{"formula": "Ru3IrGa4", "sg": "Im-3m, #229", "xc": "PBEsol", "formation energy [eV atom⁻¹]": -0.4}
{"formula": "low cristobalite (silicon dioxide)", "xc": "PBEsol+D3", "formation energy [eV atom⁻¹]": -2.8, "measured": "formation enthalpy = -909.5 kJ/mol (α-cristobalite, 298 K)"}